Computed values

Within RPBE, H2Se adsorbed on the bare (111) facet of Cu (not dissociated, surface concentration 1.14E14 cm-2) is found to have a shortest bond from adsorbate Se to surface Cu of 2.67 Å. Within r²SCAN on r²SCAN+rVV10 geometries, a surface C atom (bonded to 6 Ta; 2.2 Å below the surface's top heavy atom; one of 13 alike) of clean TaC(100) is found to have a ground-state q_Bader(C) of -1.91 e and a net Bader charge of the core-ionized carbon atom, core-hole charge included of -1.86 e. the gas-phase dissociative ionization e⁻ + HfCl4(py) → HfCl3(py) + Cl⁺ + 2 e⁻ (py: pyridine) was studied in PBE0-D3(BJ)//ωB97X-D3(BJ) (remark: not checked against measurements), where its 0 K thermochemical limit for the reaction equals 17.52 eV. Within r²SCAN+rVV10, wurtzite AlN alloyed with B at 4.17% of the cation sites ((0001) film, equibiaxial strain -2%, one SQS realization, cell contents Al46B2N48) (remark: not checked against measurements) is found to have a longitudinal wave velocity along the c axis at constant electric displacement of 11.71 km/s. Within r2SCAN, a Ga atom (neighbours O at 1.86, 1.89 and 1.91 Å; H at 1.63 Å; nearest metal Zn at 2.69 Å; 1.63 Å from the defect) at an O vacancy holding one H (charge -1; as H on metal; the missing O was bonded to 1 In, 1 Ga and 1 Zn; nearest metals In at 1.5 Å, Ga at 1.7 Å, Zn at 1.9 Å, Zn at 3.4 Å and Zn at 3.4 Å) in low-density non-crystalline InGaZnO4 (mass density 5.24 g/cm³) (remark: not checked against measurements; a learned potential made the glass; metals trap two of the electrons, and in HSE06 such forms are almost never as stable as charge +1; without the cell's charged background, about 0.2 eV higher per unit of positive charge; with the core hole its sign may differ) is found to have an initial-state Ga 1s core-level binding energy shift relative to the Ga average in the defect-free film of 0.39 eV and an initial-state Ga 1s core-level binding energy shift relative to the same atom in the defect-free structure of 0.55 eV. Within LAK on r²SCAN geometries, an In atom (bonded to 6 O; to 5 O without the defect; 3.82 Å from the defect) at an O vacancy (charge 0; the missing O was bonded to 1 Ga and 3 Zn; nearest metals Zn at 1.4 Å, Zn at 1.6 Å, Zn at 2.0 Å, Ga at 2.5 Å and Zn at 2.9 Å) in a-InGaZnO (In:Ga:Zn = 1:3:6) (remark: such values missed their lab check, which had only other elements; a learned potential made the glass) is found to have a ¹¹⁵In quadrupolar coupling constant C_Q of 208 MHz. Within LAK + Boltzmann transport with a constant mean free path, LaRh in Cmcm, no. 63 (structure optimized with r2SCAN, axes chosen so that b > c > a) (remark: not checked against measurements) is found to have a three-axis-averaged transverse orbital Δρ/ρ(0) at Bℓ = 100 T nm (ℓ the mean free path) of 2.4 %, a three-axis-averaged transverse orbital Δρ/ρ(0) at Bℓ = 1000 T nm (ℓ the mean free path) of 74 %, an orbital contribution to the longitudinal magnetoresistance at Bλ = 100 T nm, averaged over x, y and z of 1.0 % and an orbital contribution to the longitudinal magnetoresistance at Bλ = 1000 T nm, averaged over x, y and z of 25 %. A free-standing 0.43 nm diameter [111] nanowire of Rh in Fm-3m (7 atoms per repeat) was studied in RPBE on rescaled r²SCAN geometries (remark: functionals differ widely on its moments; another spin state competes), where its maximum atomic magnetic moment equals 1.29 μ_B, its minimum local magnetic moment (negative if antiparallel to the largest) equals 0.86 μ_B and its Σμ_i over all atoms in the 7-atom cell equals 8.60 μ_B.